First-principles data

r2SCAN predicts that the (1 1 1) facet of cubic Au2HfSc (Fm-3m, no. 225) has a work function φ of 3.1 eV.
r2SCAN+rVV10 predicts that Cu9Sc5Se12 (P31m) has a bulk modulus B of 77 GPa.
Boltzmann equation in PET-MAD, on a structure that the potential relaxed and DFT didn't gives Cu13Mg6Co3RhSb3O26 (R3) (temperature: 300, grain: 50) a fractional four-phonon scattering rate Γ_4/Γ_tot of heat-carrying phonons at 300 K from the Boltzmann transport equation (BTE) using an ML interatomic potential of 10.7 %, a mean free path above which phonons carry half of the heat at 300 K (Boltzmann transport, machine-learned potential) of 145.0 nm, a κ_L along a at 300 K (MLIP, BTE) of 9.53 W m⁻¹ K⁻¹, a lattice contribution to the thermal conductivity along b at 300 K (Boltzmann transport, ML interatomic potential) of 9.53 W m⁻¹ K⁻¹, a MLIP-based BTE lattice thermal conductivity along c at 300 K of 15.01 W m⁻¹ K⁻¹ and an average lattice thermal conductivity at 300 K for a grain size of 50 nm (BTE, machine-learning potential) of 4.17 W m⁻¹ K⁻¹.
r2SCAN gives the (2 1 1) facet of cubic AlCa3N (Pm-3m, no. 221) a surface energy σ of 0.7 J m-2.
r2SCAN predicts that trigonal AlLaLiO6Sb (P312, no. 149) has a rigidity modulus of 68 GPa and a Young's modulus of 180 GPa.
DD-r2SCANH with spin-orbit coupling gives orthorhombic As3Cs2P4Tl (Cmc21, no. 36) a difference between the lowest direct and fundamental band gaps (E_dir − E_g) in DD-r2SCANH of 0.24 eV.
perturbation theory (r2SCAN) gives AgZnAuSiTe4 (I-4) (temperature: 600, bands: hse06, carriers: holes, doping: 19) an electronic dielectric constant supplied to AMSET of 11.6.
r2SCAN gives orthorhombic BNV3 (Cmcm, no. 63) a ΔE_f of -0.9 eV atom⁻¹.
r2SCAN+rVV10 predicts that monoclinic Ga3Mo2Se11W2 (C2, no. 5) has a mean atomic volume of 23 Å^3/atom.
r2SCAN gives tetragonal Ba4FN8RbZr4 (I4/mmm, no. 139) a mean atomic volume of 19 Å^3/atom.
r2SCAN+U gives monoclinic O5TaV (Cc, no. 9) a magnetic moment per atom of 0.0 μB per atom.
Experiment gives HfO2 (monoclinic, P21/c) a thermal conductivity of 1.14 W/(m K). Boltzmann equation in PET-MAD, on a structure that the potential relaxed and DFT didn't gives HfO2 (P42/mnm) (temperature: 300, grain: 20) a mean phonon thermal conductivity κ_ph at 300 K from the Peierls-Boltzmann equation with a learned interatomic potential of 25.03 W m⁻¹ K⁻¹, a maximum directional lattice thermal conductivity κ_lat at T = 300 K (BTE with MLIP force constants) of 31.19 W m⁻¹ K⁻¹, a lattice thermal conductivity along the least conductive direction at 300 K (BTE, machine-learned potential) of 21.95 W m⁻¹ K⁻¹, a ratio of maximum to minimum directional lattice thermal conductivity at 300 K from the Boltzmann transport equation with a machine learning interatomic potential of 1.42, an orientation-averaged phonon thermal conductivity at 300 K excluding phonon-isotope scattering (BTE with MLIP force constants) of 25.18 W m⁻¹ K⁻¹ and a MLIP-predicted mean relative line width of the phonon modes at 300 K from the Peierls-Boltzmann equation of 1.41 %.
HSE06 gives hexagonal F3Mo4Nb3Se14Sr3 (P-6, no. 174) a calculated direct band gap of 1.50 eV.
HSE06 gives PbRe2O8 (P-3m1) an in-plane ⟨m_h*⟩ (HSE06) of 1.97 m_e.
ensemble Monte Carlo (on r2SCAN's valleys corrected by HSE06) predicts that tetragonal ordered Hg0.25Zn0.75Se (I-42m, no. 121) (bands: hse06, direction: fastest, kelvin: 300, field: 100, length: 50) has a peak drift velocity v_p of electrons of 1.81 10⁷ cm/s, an applied field needed to bring electrons to 90% of their highest drift velocity of 17 kV/cm, a threshold field E_th for peak electron velocity of 22 kV/cm, a drop in electron drift velocity from its peak to its value at twice the peak field of 31 %, an electron drift velocity under an applied field of 100 kV/cm of 0.83 10⁷ cm/s and an average electron energy at 100 kV/cm of 1.101 eV.
r2SCAN predicts that Cu3TiTa3O11 (C2221) has a magnetic moment per atom of 0.0 μB per atom.
isotropic Eliashberg theory in r2SCAN predicts that CuTi2BSe2 (P3m1) (spin-orbit: if heavy) has a r2SCAN superconducting transition temperature from isotropic Eliashberg theory including any spin-orbit correction of 0.0 K.
r2SCAN gives monoclinic Cs2IRbS4SiSr (P21/c, no. 14) a mean atomic volume of 34 Å^3/atom.
r2SCAN gives NbZn2Ga (P4/mmm) (spin-orbit: if heavy) a lowest principal value of ρ_e-ph at 300 K from r2SCAN with any correction for spin-orbit interaction of 6.87 micro-ohm cm, a resistivity anisotropy ρ_max/ρ_min (r2SCAN, with any spin-orbit correction) of 1.10, a phonon contribution to the resistivity at 77 K from Ziman's formula with the r2SCAN functional and any spin-orbit coupling (SOC) correction of 0.88 micro-ohm cm, a phonon-limited TCR at 300 K (r2SCAN, including any SOC correction) of 0.374 % per K, a Drude relaxation time at 300 K (r2SCAN, with any spin-orbit correction) of 27.5 fs and a plasma frequency (r2SCAN, with any SOC correction) of 5.01 eV.
r2SCAN gives the (1 0 1) facet of tetragonal InMn (P4/mmm, no. 123) a work function φ of 4.3 eV.
r2SCAN+rVV10 predicts that cubic Ga4Ru (Im-3m, no. 229) has a density ρ of 6.91 g/cm^3, an E_hull (compound itself excluded from the hull) of 134 meV per atom, a cohesion energy of 3.93 eV atom⁻¹ and a Fermi-level density of states of 0.51 per eV per atom.
r2SCAN gives triclinic Bi3O12Sr5 (P-1, no. 2) a v_F (rms) of 2.43 10⁵ m/s, an ω_p,a of 0.99 eV, a plasma energy along the b direction of 1.79 eV and a plasma frequency for light polarized along c of 0.32 eV.
r2SCAN gives rhombohedral As2C2Th3Y (R-3m, no. 166) a density ρ of 8.85 g/cm^3, a cohesion energy of 6.42 eV atom⁻¹ and a Fermi-level density of states of 0.201 per eV per atom.
r2SCAN gives trigonal GeLi3Sb3Te7 (P3m1, no. 156) a ΔE_f of -0.4 eV atom⁻¹.